Computed values

Compound  Symmetry  System  Method  Remark  Result  experimental value
In5NSb4  R3m  -  DFT (r2SCAN)  -  D_calc 5.726 g cm⁻³; average nearest-neighbor distance ⟨dNN⟩ 2.636 Å; lattice parameter a 4.441 Å; unit cell dimension c 54.75 Å; average of the 4 shortest interatomic distances from the N site 2.486 Å  -
Mg4Hg2S3Se3  P3m1, trigonal  -  hybrid DFT (HSE06)  -  D_calc 4.509 g cm⁻³; average nearest-neighbor distance ⟨dNN⟩ 2.504 Å; lattice parameter a 4.178 Å; unit cell dimension c 20.25 Å; average of the 4 shortest interatomic distances from the Mg site 2.530 Å  -
Mn4GeTe5  R-3m, rhombohedral  -  DFT (r2SCAN)  not the ground state  D_calc 6.045 g cm⁻³; average nearest-neighbor distance ⟨dNN⟩ 2.937 Å; lattice parameter a 4.165 Å; unit cell dimension c 51.03 Å; average of the 6 shortest interatomic distances from the Mn site 2.935 Å  -
Zr4NiCu  I422  -  DFT (r2SCAN)  -  D_calc 7.231 g cm⁻³; average nearest-neighbor distance ⟨dNN⟩ 2.721 Å; lattice parameter a 6.570 Å; unit cell dimension c 5.184 Å; average of the 10 shortest interatomic distances from the Ni site 2.747 Å  -
PbHgSeTe  P3m1  -  DFT (r2SCAN)  -  D_calc 6.785 g cm⁻³; average nearest-neighbor distance ⟨dNN⟩ 2.840 Å; lattice parameter a 4.487 Å; unit cell dimension c 25.87 Å; average of the 4 shortest interatomic distances from the Pb site 3.098 Å  -
Ga2MgGeO6  R-3, rhombohedral  -  hybrid DFT (HSE06)  -  D_calc 5.321 g cm⁻³; average nearest-neighbor distance ⟨dNN⟩ 1.921 Å; lattice parameter a 4.985 Å; unit cell dimension c 14.46 Å; average of the 3 shortest interatomic distances from the Ga site 1.899 Å  -
AlNi12P3  P4/mmm, tetragonal  -  DFT (r2SCAN)  -  D_calc 8.172 g cm⁻³; average nearest-neighbor distance ⟨dNN⟩ 2.405 Å; lattice parameter a 3.473 Å; unit cell dimension c 13.89 Å; average of the 12 shortest interatomic distances from the P site 2.442 Å  -
AgRb2Cl  Cmcm, orthorhombic  -  DFT-PBEsol  -  D_calc 3.484 g cm⁻³; average nearest-neighbor distance ⟨dNN⟩ 3.109 Å; lattice parameter a 4.754 Å; length of lattice vector b 26.72 Å; unit cell dimension c 4.717 Å; mean first-shell distance at the Rb site 3.425 Å  -
AlCo8  I4/mmm, tetragonal  -  DFT-PBEsol  -  D_calc 8.678 g cm⁻³; average nearest-neighbor distance ⟨dNN⟩ 2.393 Å; lattice parameter a 7.406 Å; unit cell dimension c 3.478 Å; average of the 14 shortest interatomic distances from the Co site 2.602 Å  -
Ag2AuIn  P4/mmm  -  DFT (r2SCAN)  -  D_calc 11.91 g cm⁻³; average nearest-neighbor distance ⟨dNN⟩ 2.908 Å; lattice parameter a 4.112 Å; unit cell dimension c 4.351 Å; average of the 12 shortest interatomic distances from the Ag site 2.965 Å  -
AsFI2  Cm, monoclinic  -  rev-vdW-DF2  -  D_calc 4.631 g cm⁻³; average nearest-neighbor distance ⟨dNN⟩ 2.308 Å; lattice parameter a 6.023 Å; unit cell dimension c 4.068 Å; β angle of the conventional unit cell 132.3 °; mean first-shell distance at the I site 2.795 Å  -
CuNiCo  I4mm, tetragonal  -  DFT (r2SCAN)  -  D_calc 9.181 g cm⁻³; average nearest-neighbor distance ⟨dNN⟩ 2.450 Å; lattice parameter a 2.471 Å; unit cell dimension c 10.73 Å; minimum distance from Ni to any other atom 2.439 Å  -
CrRu4  I4/m  -  DFT (r2SCAN)  -  D_calc 11.45 g cm⁻³; average nearest-neighbor distance ⟨dNN⟩ 2.641 Å; lattice parameter a 5.948 Å; unit cell dimension c 3.741 Å; average of the 12 shortest interatomic distances from the Ru site 2.656 Å  -
Lu8AsPS4  Amm2  -  DFT (r2SCAN)  -  D_calc 9.122 g cm⁻³; average nearest-neighbor distance ⟨dNN⟩ 2.631 Å; lattice parameter a 12.87 Å; length of lattice vector b 3.759 Å; unit cell dimension c 12.29 Å; mean first-shell distance at the Lu site 2.735 Å  -
VSn2S5Se  P3m1  -  rev-vdW-DF2  -  D_calc 4.485 g cm⁻³; average nearest-neighbor distance ⟨dNN⟩ 2.531 Å; lattice parameter a 3.585 Å; unit cell dimension c 17.55 Å; average of the 6 shortest interatomic distances from the V site 2.489 Å  -
Na3TeF  Pm-3m, cubic  +0.5% biaxial strain in the (001) plane  hybrid DFT (HSE06)  -  D_calc 3.443 g cm⁻³; average nearest-neighbor distance ⟨dNN⟩ 2.543 Å; shortest Na nearest-neighbour distance 2.339 Å; distance from Na to its farthest first-shell neighbor 2.357 Å; strain component in the direction normal to (001) -0.275 %  -
Hf3P4  C2/m, monoclinic  -  DFT (r2SCAN)  -  D_calc 7.700 g cm⁻³; average nearest-neighbor distance ⟨dNN⟩ 2.573 Å; lattice parameter a 12.30 Å; length of lattice vector b 3.684 Å; unit cell dimension c 6.401 Å; β angle of the conventional unit cell 101.4 °  -
C6H6AlIO2  P-1, triclinic  -  HSE06+D3  -  D_calc 2.209 g cm⁻³; average nearest-neighbor distance ⟨dNN⟩ 1.201 Å; lattice parameter a 5.265 Å; length of lattice vector b 7.713 Å; unit cell dimension c 10.16 Å; average of the 2 shortest interatomic distances from the Al site 1.708 Å  -
HfMoNiGa5  Pmm2  -  DFT (r2SCAN)  -  D_calc 9.263 g cm⁻³; average nearest-neighbor distance ⟨dNN⟩ 2.600 Å; lattice parameter a 3.681 Å; length of lattice vector b 3.759 Å; unit cell dimension c 8.831 Å; average of the 12 shortest interatomic distances from the Hf site 2.862 Å  -
InCs2H5  P4/mmm, tetragonal  -  DFT-PBEsol  -  D_calc 3.808 g cm⁻³; average nearest-neighbor distance ⟨dNN⟩ 2.221 Å; lattice parameter a 6.427 Å; unit cell dimension c 4.072 Å; average of the 10 shortest interatomic distances from the Cs site 3.100 Å  -
Cd5ScLu4  P4/mmm, tetragonal  -  DFT (r2SCAN)  -  D_calc 9.106 g cm⁻³; average nearest-neighbor distance ⟨dNN⟩ 3.129 Å; lattice parameter a 3.629 Å; unit cell dimension c 18.10 Å; average of the 12 shortest interatomic distances from the Cd site 3.294 Å  -
NiPdMn4  Amm2, orthorhombic  -  DFT (r2SCAN)  -  D_calc 9.522 g cm⁻³; average nearest-neighbor distance ⟨dNN⟩ 2.424 Å; lattice parameter a 3.961 Å; length of lattice vector b 2.545 Å; unit cell dimension c 13.31 Å; average of the 12 shortest interatomic distances from the Mn site 2.490 Å  -
AgLiIn2Te4  Fmm2  -  DFT-PBEsol  -  D_calc 5.482 g cm⁻³; average nearest-neighbor distance ⟨dNN⟩ 2.731 Å  -
MnCu4Al5  P4/mmm  -  DFT-PBEsol  -  D_calc 5.789 g cm⁻³; average nearest-neighbor distance ⟨dNN⟩ 2.529 Å; lattice parameter a 2.973 Å; unit cell dimension c 14.41 Å; average of the 8 shortest interatomic distances from the Cu site 2.564 Å  -
Cu4Ni3Mo  P-4m2, tetragonal  -  DFT-PBEsol  -  D_calc 9.499 g cm⁻³; average nearest-neighbor distance ⟨dNN⟩ 2.477 Å; lattice parameter a 3.656 Å; unit cell dimension c 6.882 Å; average of the 12 shortest interatomic distances from the Mo site 2.558 Å  -
SnFe3Y3  Cmcm, orthorhombic  -  DFT-PBEsol  -  D_calc 6.772 g cm⁻³; average nearest-neighbor distance ⟨dNN⟩ 2.525 Å; lattice parameter a 4.192 Å; length of lattice vector b 10.05 Å; unit cell dimension c 12.87 Å; mean first-shell distance at the Fe site 2.103 Å  -
As4S3  R-3m  -  r2SCAN+D3(BJ)  -  D_calc 4.472 g cm⁻³; average nearest-neighbor distance ⟨dNN⟩ 2.512 Å; lattice parameter a 3.630 Å; unit cell dimension c 77.28 Å; mean first-shell distance at the As site 2.549 Å  As4S3 (dimorphite (II), Pnma): density = 3.6 g/cm³ (synthetic)
zirconium(IV) sulfide (ZrS2)  P6_3mc, hexagonal  -  r2SCAN+D3(BJ)  -  D_calc 3.736 g cm⁻³; average nearest-neighbor distance ⟨dNN⟩ 2.563 Å; lattice parameter a 3.675 Å; unit cell dimension c 11.81 Å; average of the 3 shortest interatomic distances from the S site 2.563 Å  ZrS2 (phase not stated): density = 3.87 g/cm³ (hexagonal)
Sn2Zn2SSeTe2  R3m, rhombohedral  -  DFT-PBEsol  -  D_calc 6.457 g cm⁻³; average nearest-neighbor distance ⟨dNN⟩ 2.810 Å; lattice parameter a 4.053 Å; unit cell dimension c 39.83 Å; average of the 6 shortest interatomic distances from the Zn site 2.764 Å  -
Cu2AgPt2  I4mm, tetragonal  -  DFT-PBEsol  -  D_calc 14.99 g cm⁻³; average nearest-neighbor distance ⟨dNN⟩ 2.592 Å; lattice parameter a 2.761 Å; unit cell dimension c 18.17 Å; average of the 12 shortest interatomic distances from the Pt site 2.754 Å  -
ZnNi3S4  P-43m  -  DFT-PBEsol  -  D_calc 4.860 g cm⁻³; average nearest-neighbor distance ⟨dNN⟩ 2.237 Å; lattice parameter a 5.018 Å; average of the 4 shortest interatomic distances from the Zn site 2.317 Å  -
AlIn3N3As  P3m1, trigonal  -  DFT (r2SCAN)  -  D_calc 6.019 g cm⁻³; average nearest-neighbor distance ⟨dNN⟩ 2.131 Å; lattice parameter a 3.566 Å; unit cell dimension c 12.24 Å; average of the 4 shortest interatomic distances from the As site 2.570 Å  -